Sr2NBr (space group R-3m); HSE06@PBE; calculated band gap 2.82 eV
FePtPd2 (space group Fm-3m), external pressure of 6 GPa; GGA-PBEsol; calculated band gap 0.00 eV
Sn3Se5S, 2D sheet; revTPSS; calculated band gap 0.97 eV
Cu2O (space group Pn-3m); HSE06+D3(BJ); calculated band gap 2.10 eV [observed: band gap 2.1 eV (direct)]